Compound & Symmetry & Functional & Polycrystalline transverse sound velocity [km s⁻¹] & θ$_D$ from the mean sound velocity [K] \\
\hline
Cd$_3$ZnTeSe$_3$ & No. 8 & DFT (PBEsol) & 1.757 & 194.1 \\
Hf$_5$ZrFeAs$_2$ & No. 38 & PET-OMat-S (machine-learned potential) & 2.301 & 287.1 \\
YLuGe$_2$O$_7$ & No. 5 & MACE-MPA-0 (machine-learned potential) & 2.882 & 398.9 \\
Ti$_6$C$_3$SO & No. 5 & MACE-MPA-0 (machine-learned potential) & 4.783 & 690.5 \\